Calculated properties

1. In-Ga-Zn oxide (amorphous, 1:3:6 metal atomic ratio), O atom (neighbours Ga at 1.88 Å (which has 3 O), Zn at 2.07 Å (4 O), Zn at 2.08 Å (4 O), In at 2.20 Å (5 O); 2.66 Å from the defect) at an O vacancy (charge +1; the missing O was bonded to 1 In, 1 Ga and 2 Zn; nearest metals Ga at 1.8 Å, In at 2.0 Å, Zn at 2.1 Å, Zn at 2.1 Å and Zn at 3.5 Å): r2SCAN meta-GGA (remark: a learned potential made the glass; this form is never the stable one in HSE06) net s spin on the atom (in its PAW sphere) 0.008 electrons, net p spin on the atom (in its PAW sphere) 0.056 electrons
2. a-InGaZnO₄ at a low density of 5.53 g/cm³, O atom (neighbours Ga at 1.90 Å (which has 4 O), Zn at 2.09 Å (4 O), In at 2.14 Å (4 O), In at 2.58 Å (6 O); 4.12 Å from the defect) at an O vacancy holding one H (charge 0; as H on metal; the missing O was bonded to 1 In, 1 Ga and 1 Zn; nearest metals Zn at 1.8 Å, In at 2.4 Å, Ga at 2.8 Å, In at 3.2 Å and Zn at 3.4 Å): HSE06 on r²SCAN geometries (remark: a learned potential made the glass; it may ionize in a larger cell; this form is never the stable one in HSE06) net s spin on the atom (in its PAW sphere) 0.008 electrons, net p spin on the atom (in its PAW sphere) 0.044 electrons